Simulation summary

1. decomposition of adsorbed RhO(acac) to adsorbed Rh(acac) and an adsorbed O atom on Rh(100), acac: acetylacetonate: rev-vdW-DF2 rhodium-oxygen distance in the activated complex (bond being broken) 2.48 angstrom, imaginary frequency of the transition state (magnitude, rigid slab) 135 cm⁻¹, net Bader charge of the adsorbate at the transition state -1.16 e, ZPE correction to E_a,fwd -0.05 eV